Simulation summary

crystal & system & theory & remark & result \\
\hline
parallel bilayer of CdI2-type ZnBr2 on ZrS2 sliding from AbC AbC to AbC BcA stacking & stacking order: bottom → top, anions: uppercase, in-plane lattices: strained to match & rev-vdW-DF2 & not checked against measurements; sensitive to the choice of valence shells & E$_b$ in AbC AbC stacking 16.13 meV/Å²; sliding barrier out of AbC AbC stacking 18.15 meV per unit cell; sliding barrier per area out of AbC AbC stacking 1.539 meV/Å²; sliding barrier relative to AbC BcA stacking 5.81 meV per unit cell; max. interlayer shear stress τ$_{max}$ leaving AbC AbC stacking order 313 MPa \\
a bilayer of BiTeBr (Br-Bi-Te from the bottom) on BiTeBr (Te-Bi-Br from the bottom) sliding from AbC AbC to AbC BcA stacking & sites lettered from the bottom, anions in capitals & optB86b-vdW & not checked against measurements; sensitive to the choice of valence shells & E$_b$ in AbC AbC stacking 15.45 meV/Å²; sliding barrier out of AbC AbC stacking 20.55 meV per unit cell; sliding barrier per area out of AbC AbC stacking 1.304 meV/Å²; sliding barrier relative to AbC BcA stacking 18.10 meV per unit cell; max. interlayer shear stress τ$_{max}$ leaving AbC AbC stacking order 266 MPa \\
a bilayer of GaSe-type GaInSe2 (Se-In-Ga-Se from the bottom) on ZrSe2 sliding from AbC AccA to AbC BaaB stacking & sites lettered from the bottom, anions in capitals, strained to a common lattice & rev-vdW-DF2 & not checked against measurements; sensitive to the choice of valence shells & interlayer binding energy (in AbC AccA stacking) 18.01 meV/Å²; sliding barrier out of AbC AccA stacking 23.37 meV per unit cell; ΔE/A for sliding out of AbC AccA stacking 1.836 meV/Å²; ΔE$_s$ per unit cell, starting from AbC BaaB stacking 6.16 meV per unit cell; peak sliding shear stress from AbC AccA stacking 349 MPa \\
a bilayer of α-In2Se3-type In2Te3 (fourfold side up) on α-In2Se3-type In2Te3 (fourfold side down) sliding from AbBcA BaCcB to AbBcA CbAaC stacking & sites lettered from the bottom, anions in capitals & optB86b-vdW & not checked against measurements; a layer's own planes slip at some shifts, so it may keep its form only by symmetry; sensitive to the choice of valence shells & interlayer binding energy per unit area 21.32 meV/Å² \\
a parallel bilayer of GaSe-type AlSe sliding from AbbA BccB to AbbA CaaC stacking & sites lettered from the bottom, anions in capitals & LDA & not checked against measurements; the LDA lacks long-range dispersion & interlayer binding energy per unit area 8.23 meV/Å² \\
stack of α-In2Se3-type Ga2Se3 (fourfold side down), α-In2Se3-type Ga2Se3 (fourfold side up) and α-In2Se3-type Ga2Se3 (fourfold side up) (bottom to top) in AbBcA BaCcB CbAaC stacking & site letters run upward through the stack, cations lowercase and anions uppercase & rev-vdW-DF2 & not checked against measurements; rough, as the gap is nearly or fully closed; sensitive to the choice of valence shells & E$_b$ per interface 17.02 meV/Å² \\
bilayer of GaSe-type GaInS2 (S-Ga-In-S from the bottom) on SnS2 sliding from AbC AbbA to AbC BccB stacking & stacking order: bottom → top, anions: uppercase, in-plane lattices: strained to match & optB86b-vdW & not checked against measurements; this method probably binds layers somewhat too strongly & interlayer binding energy (in AbC AbbA stacking) 19.55 meV/Å²; ΔE$_{slide}$ out of AbC AbbA stacking 19.11 meV per unit cell; ΔE$_{slide}$/A out of AbC AbbA stacking 1.615 meV/Å²; per-cell sliding energy barrier out of AbC BccB stacking 15.74 meV per unit cell \\
5-layer stack of BN in Ab Bc Ca Ac Cb stacking & site letters run upward through the stack, cations lowercase and anions uppercase & optB86b-vdW & not checked against measurements; this method probably binds layers somewhat too strongly & E$_b$ per interface 25.48 meV/Å² \\